Within rSCAN, neutral antisite W on the Mo sublattice (W_Mo) in rhombohedral Zr2WMo3 [R-3m, No. 166] (24-atom cell, from the pure elements) is found to have an E_form of 0.00 eV.
Within DFT (PBEsol), trigonal Hf6BGe2 [P31m, No. 157] is found to have a density of electronic states g(E) within roughly 0.4 eV on either side of the Fermi level of 0.697 states/eV per atom.
Within DFT-LDA, the (110) surface of Rb3CoH6 [Fm-3m] (11.9 Å film) is found to have an ionization potential of 2.68 eV.
Si on the In site (Si_In) in tetragonal silver indium telluride [P-4m2, No. 115] (1 in 8) was studied in r2SCAN meta-GGA, where its cell parameter a equals 4.548 Å, its lattice parameter c equals 6.523 Å, its average distance from the dopant site to its 4 nearest neighbors equals 2.600 Å and its ΔV_atom/V_atom equals -0.898 %.
Within HSE06 hybrid DFT, 4H-GeC [P63mc] is found to have a cell volume per atom of 11.9 A^3/atom.
Ag substituting for Hg in SrHgO2 [R-3m] (1 in 7) was studied in DFT (PBEsol), where its total spin magnetic moment of the cell equals 1 Bohr magnetons and its maximum local spin moment equals 0.256 Bohr magnetons.
Within r2SCAN meta-GGA, trigonal Hf2NiCu3Ga2 [P3m1, No. 156] is found to have a cell parameter a of 4.132 Å, a lattice parameter c of 7.934 Å, a ρ of 10.56 g/cm3, a ⟨dNN⟩ of 2.518 Å and a smallest interatomic separation of 2.451 Å.
a (010)-oriented monoclinic Ti2NbC surface [C2/m, No. 12] (10.6 Å film) was studied in HISS (remark: doubtful: it includes the strain energy of another functional's geometry), where its surface energy σ equals 2.84 J m-2.
Within DFT (PBEsol), neutral O at an interstitial site (O_i) in monoclinic Pt5Ag3 [Cm, No. 8] (32-atom cell) is found to have a density of electronic states g(E) within roughly 0.4 eV on either side of the Fermi level of 0.726 states/eV per atom.
Within r²SCAN+SOC, tetragonal La2Ir4CuGa3 [P-4m2, No. 115] is found to have a density of electronic states g(E) within roughly 0.4 eV on either side of the Fermi level of 0.447 states/eV per atom.
monoclinic FrSeO2F [P21/m, No. 11] was studied in BEEF-vdW (remark: doubtful: it includes the strain energy of another functional's geometry), where its formation enthalpy equals -1.60 eV/atom.
monoclinic Ba4SbI5 [C2/m, No. 12] was studied in DFT (PBEsol), where its direction-averaged hole mass mh (harmonic mean) equals 0.617 m0, its VRH shear modulus G equals 5.23 GPa, its modulus of elasticity (Hill average) equals 12.97 GPa, its ν (Hill average) equals 0.241 and its longitudinal wave speed cL in a polycrystal equals 1.852 km/s.